Computed values

crystal & symmetry & system & theory & remark & result \\
\hline
TiO & P-62m & Ce substituting for Ti (6-fold site), 16.7% Ce & r²SCAN & doubtful: the average over energy may be far from the value at the Fermi level itself, and can even change the other way & electronic density of states near the Fermi level (within about 0.4 eV) 0.576 states/eV per atom \\
ZrTi$_{2}$NiSi$_{4}$ & Pm, monoclinic & W$_{\mathrm{Ti}}$ center (4-fold site), 12.5% W substitution & r²SCAN & - & electronic density of states near the Fermi level (within about 0.4 eV) 0.524 states/eV per atom \\
Ti$_{2}$CuAl$_{3}$ & P3m1, trigonal & V$_{\mathrm{Al}}^{0}$ center (site 2 of 3), 24-atom host supercell & LDA & - & electronic density of states near the Fermi level (within about 0.4 eV) 0.711 states/eV per atom \\
Au$_{6}$Mg$_{5}$Cu$_{3}$ & Amm2, orthorhombic & - & HSE & - & electronic density of states near the Fermi level (within about 0.4 eV) 0.250 states/eV per atom \\
epsilon-FeSi-type nickel monosilicide & - & - & GGA-PBEsol & - & electronic density of states near the Fermi level (within about 0.4 eV) 0.359 states/eV per atom \\
SrTiVO$_{5}$ & C2/c, monoclinic & Ba$_{\mathrm{Sr}}$ center, 1 out of 4 & AM05 & doubtful: the cells may differ in a second way, such as a distortion that only some of them made, so their differences needn't come from the stated change & electronic density of states near the Fermi level (within about 0.4 eV) 0.337 states/eV per atom; spin polarization near E$_{F}$ 60.99 %; largest single-site spin moment (m$_{max}$) 1.059 Bohr magnetons \\
YAuAl & Pnma, orthorhombic & - & v2-sregTM & - & electronic density of states near the Fermi level (within about 0.4 eV) 0.527 states/eV per atom \\
Pd$_{2}$GeSi & P4mm, tetragonal & Pt$_{\mathrm{Pd}}$ center (10-fold site), 1 out of 16 & HSE & - & electronic density of states near the Fermi level (within about 0.4 eV) 0.216 states/eV per atom \\
Ir$_{5}$Co & Pm, monoclinic & - & MS1 & - & electronic density of states near the Fermi level (within about 0.4 eV) 1.042 states/eV per atom; spin polarization near E$_{F}$ 9.60 %; largest single-site spin moment (m$_{max}$) 1.912 Bohr magnetons \\
Hf3Zr3ZnBi2 & P31m & P substituting for Bi, 1 in 12 & BEEF-vdW & - & electronic density of states near the Fermi level (within about 0.4 eV) 0.640 states/eV per atom \\
BaGa$_{4}$Al$_{3}$ & P4/mmm, tetragonal & Zn$_{\mathrm{Al}}$ center (8-fold site), 8.33% Zn substitution & r²SCAN & - & electronic density of states near the Fermi level (within about 0.4 eV) 0.263 states/eV per atom \\
Hf$_{2}$Ti$_{2}$Se$_{7}$Te & - & V$_{\mathrm{Se}}^{0}$ center (site 3 of 7) in a sheet, 36-atom host supercell & HSE & - & electronic density of states near the Fermi level (within about 0.4 eV) 0.235 states/eV per atom \\
Ca$_{2}$IrNi$_{4}$Sb$_{3}$ & C222, orthorhombic & - & LDA & - & electronic density of states near the Fermi level (within about 0.4 eV) 0.857 states/eV per atom \\
BaAgBi & P$\bar{6}$m2, hexagonal & - & GGA-PBEsol & - & electronic density of states near the Fermi level (within about 0.4 eV) 0.270 states/eV per atom \\
Co$_{4}$AsSb$_{3}$ & Pmm2, orthorhombic & - & HSE & - & electronic density of states near the Fermi level (within about 0.4 eV) 0.462 states/eV per atom \\
Zr$_{3}$NbGa$_{2}$C$_{2}$ & P3m1, trigonal & V$_{\mathrm{C}}^{0}$ center (next to 6 Zr), 32-atom host supercell & r²SCAN & - & electronic density of states near the Fermi level (within about 0.4 eV) 0.400 states/eV per atom \\
perovskite-type LaRh$_{3}$B & - & - & r²SCAN & - & electronic density of states near the Fermi level (within about 0.4 eV) 0.571 states/eV per atom \\
NbFeCo$_{4}$ & F$\bar{4}$3m, cubic & - & LDA & - & electronic density of states near the Fermi level (within about 0.4 eV) 1.362 states/eV per atom; spin polarization near E$_{F}$ -53.36 %; largest single-site spin moment (m$_{max}$) 2.538 Bohr magnetons \\
BaO$_{2}$F & R3m, rhombohedral & - & HSE & doubtful: the cells may be in different spin or electronic states, so their differences needn't come from the stated change & electronic density of states near the Fermi level (within about 0.4 eV) 0.716 states/eV per atom \\
BaMg$_{2}$AgSi & I4mm, tetragonal & Si$_{\mathrm{Ag}}^{0}$ center, 25-atom host supercell & vdW-DF-cx & - & electronic density of states near the Fermi level (within about 0.4 eV) 0.387 states/eV per atom \\
dicobalt boride (Co$_{2}$B) & I4/mcm, tetragonal & substitutional vanadium impurity at the cobalt site, 6.25% V substitution & r²SCAN & - & electronic density of states near the Fermi level (within about 0.4 eV) 0.702 states/eV per atom; spin polarization near E$_{F}$ -45.51 %; net spin magnetic moment per cell 19.41 Bohr magnetons; largest single-site spin moment (m$_{max}$) 1.564 Bohr magnetons \\
Fe$_{4}$PdNi$_{7}$ & P$\bar{1}$, triclinic & V$_{\mathrm{Fe}}^{0}$ center (next to 3 Fe and 9 Ni), 24-atom host supercell & HSE03 & - & electronic density of states near the Fermi level (within about 0.4 eV) 0.358 states/eV per atom; spin polarization near E$_{F}$ -39.03 %; net spin magnetic moment per cell 34.43 Bohr magnetons; largest single-site spin moment (m$_{max}$) 3.403 Bohr magnetons \\
Sr3In7Ga4 & P-1 & - & r2SCAN+rVV10 & - & electronic density of states near the Fermi level (within about 0.4 eV) 0.322 states/eV per atom \\
W$_{2}$Pt$_{2}$AgAu & Imma, orthorhombic & - & SCAN+rVV10 & - & electronic density of states near the Fermi level (within about 0.4 eV) 0.405 states/eV per atom \\
Pb5SnS5Te & P3m1 & - & rVV10 & - & electronic density of states near the Fermi level (within about 0.4 eV) 0.049 states/eV per atom \\
Mg5AgIn4 & P4/mmm & neutral In vacancy (site 2 of 2), 40-atom cell & LDA & - & electronic density of states near the Fermi level (within about 0.4 eV) 0.362 states/eV per atom \\
Heusler FeCo2Ge & Fm-3m & Pd substituting for Fe, 1 in 8 & r2SCAN+rVV10 & - & electronic density of states near the Fermi level (within about 0.4 eV) 0.317 states/eV per atom; spin polarization near E$_{F}$ -1.15 %; net spin magnetic moment per cell 44.27 Bohr magnetons; largest single-site spin moment (m$_{max}$) 3.132 Bohr magnetons \\
V$_{3}$BC & Cmcm, orthorhombic & - & MVS & - & electronic density of states near the Fermi level (within about 0.4 eV) 0.408 states/eV per atom \\
In$_{2}$AlSb$_{3}$ & Cmc2$_{1}$, orthorhombic & - & GGA-PBEsol & - & electronic density of states near the Fermi level (within about 0.4 eV) 0.350 states/eV per atom \\
Co$_{4}$PtNiAl$_{2}$ & C2/m, monoclinic & - & HSE & - & electronic density of states near the Fermi level (within about 0.4 eV) 0.335 states/eV per atom; spin polarization near E$_{F}$ -22.10 %; largest single-site spin moment (m$_{max}$) 2.065 Bohr magnetons \\
Sc$_{2}$PdCu & Fm$\bar{3}$m, cubic & V$_{\mathrm{Sc}}^{0}$ center, 32-atom host supercell & optB88-vdW & - & electronic density of states near the Fermi level (within about 0.4 eV) 0.762 states/eV per atom \\
CaLaPt$_{4}$Sn$_{2}$ & P$\bar{6}$m2, hexagonal & - & BEEF-vdW & - & electronic density of states near the Fermi level (within about 0.4 eV) 0.509 states/eV per atom \\